tetragonal Hf$_{3}$Au in P4/mmm was studied in r²SCAN, where its V/N equals 20.6 Å^3/atom.
tetragonal Li$_{2}$Nb$_{2}$FeRuPb$_{2}$ in P-4m2 (1 + 1 superlattice) was studied in HSE06, where its theoretical bandgap equals 1.17 eV.
hexagonal La$_{2}$NiCuAs$_{2}$ in P-6m2 was studied in PBEsol, where its stiffness matrix element C33 equals 138.2 GPa, its stiffness matrix element C44 equals 50.34 GPa, its highest Γ-point phonon frequency of the simulation cell equals 242.0 cm^-1, its Poisson's ratio (Voigt–Reuss–Hill average) equals 0.288, its polycrystalline P-wave velocity equals 4.722 km/s and its polycrystalline transverse sound velocity equals 2.575 km/s.
tetragonal Nb$_{5}$RuSiGe in P-4m2 (2 + 2 superlattice) was studied in HSE06, where its theoretical bandgap equals 0.00 eV.
orthorhombic Sr$_{2}$LiAgIn$_{4}$Sn$_{2}$ in Aem2 (2 + 2 superlattice) was studied in HSE06, where its theoretical bandgap equals 0.00 eV.
Within r²SCAN, rhombohedral ordered Cd$_{0.75}$Mg$_{0.25}$S in R3m is found to have an E$_{f}$ of -1.01 eV/atom.
Within PBEsol, rhombohedral ordered Sr$_{0.5}$Ca$_{0.5}$O in R-3m (2 + 2 superlattice) is found to have a bulk elastic modulus of 103 GPa.
tetragonal RhCu$_{4}$ in I4/m was studied in MS2 (remark: doubtful: it includes the strain energy of another functional's geometry), where its E$_{f}$ equals 0.04 eV/atom.
Within PET-OMat-S (machine-learned potential), orthorhombic TaRh$_{2}$Ni in Amm2 is found to have a bulk elastic modulus of 240 GPa.
Within PBEsol, Ta4V2FeRu in P4/mmm (1 + 1 superlattice) is found to have an E$_{f}$ of -0.22 eV/atom.
A two-dimensional (2D) nanosheet of BSe (boron monoselenide) (two layers, turned 180°, Se over B) was studied in r2SCAN+D3(BJ), where its interlayer binding energy of the bilayer equals 0.287 J/m2.
Within SevenNet-l3i5 (machine-learned potential), orthorhombic PbCu$_{2}$O$_{3}$ in Pmmn is found to have a bulk elastic modulus of 31 GPa.